Computed values

Crystal & Symmetry & Case & Theory & Remark & E_vac − E_VBM [eV] & experiment \\
\hline
BeCs2O2 & C2/m & (010) surface plane, t_film = 11.7 Å & SG4 & - & 2.74 & - \\
Al2GaAs3 & Pmn21 & (100) surface plane, t_film = 10.0 Å & hybrid DFT (HSE06) & - & 5.66 & - \\
ZnCd2PbSe4 & Cm & (010) surface plane, t_film = 6.4 Å & DFT (LDA) & - & 5.40 & - \\
InCaCsBr6 & P312 & (11-20) surface plane, t_film = 7.2 Å & r2SCAN+D4 & - & 7.06 & - \\
Rb2AsOF5 & I4mm & (100) surface plane, t_film = 8.9 Å & hybrid DFT (HSE06) & - & 7.34 & - \\
Ag2SnSe3 & Cmc21 & (010) surface, 11.0 Å film & HLE16 & - & 6.99 & - \\
CaCu2S2 & P-3m1 & (11-20) surface, 7.7 Å film & DFT-PBEsol & - & 3.98 & - \\
Sn2PtS6 & C2/m & sheet, 2 layers & rVV10 & - & 6.46 & - \\
Ag2Se & Pnma & (100) surface plane, t_film = 10.5 Å & hybrid DFT (HSE06) & doubtful: the cells may differ in a second way, such as a distortion that only some of them made, so their differences needn't come from the stated change & 5.84 & - \\
R-Nb2O5 & - & (010) surface plane, t_film = 7.6 Å & DFT-PBEsol & - & 6.54 & Nb2O5 (phase not stated): ionisation energy 7.79 eV \\
InGeS3 & - & atomically thin sheet & hybrid DFT (HSE06) & - & 6.89 & - \\
Sb2Te3 & - & sheet & optB86b-vdW & - & 5.12 & - \\
HgCu2SiS3Se & Cm & (010) surface plane, t_film = 7.8 Å & hybrid DFT (HSE06) & - & 6.49 & - \\
Cd3Se2Te & Imm2 & (010) surface plane, t_film = 6.6 Å & EV93 & - & 4.97 & - \\
CuYCaTe3 & P21/m & (010) surface plane, t_film = 8.4 Å & DFT-PBEsol & - & 4.79 & - \\
MgSbSe2Br & C2/m & (110) surface plane, t_film = 11.3 Å & DFT-PBEsol & - & 5.76 & - \\